When gaseous FeOF2⁺ (quartet, cation of: difluorooxoiron) is calculated with ωB97X-D3(BJ) (remark: a ground state's spin is unsure), the Fe–O distance is 1.618 Å, the distance from central Fe to ligand F is 1.663 Å, the F–Fe–F angle is 144 deg and the fluorine–iron–oxygen angle is 108 deg.